First-principles data

Calculations on GaH4Br in P1, #1 with r²SCAN+rVV10 yield a mean Bader basin volume (Ga) of 28.1 Å³, a mean Bader basin volume (H) of 9.8 Å³ and a mean Bader basin volume (Br) of 35.9 Å³.
Calculations on Y6Au2Se in P21/c with r2SCAN yield a plasma frequency of 1.43 eV, a rms Fermi velocity of 1.68 ×10⁵ m/s, a resistivity times mean free path of 44.5 ×10⁻¹⁶ Ω m², a lowest plasma frequency of 1.22 eV, a highest plasma frequency of 1.63 eV and a resistivity times mean free path along best axis of 35.9 ×10⁻¹⁶ Ω m².
Calculations on TlFe2Cl8 in C2/m, #12 with r²SCAN+U+rVV10 yield an energy above hull of 87 meV/atom, a density of 3.27 g/cm³ and a formation energy with spin-orbit coupling of -0.933 eV/atom.
With r²SCAN+U, we obtain for Cs3Pu(PO4)2 in C2/m, #12 a mean Bader charge (Cs) of 0.87 e, a mean Bader charge (Pu) of 2.26 e, a mean Bader charge (P) of 3.85 e and a mean Bader charge (O) of -1.57 e.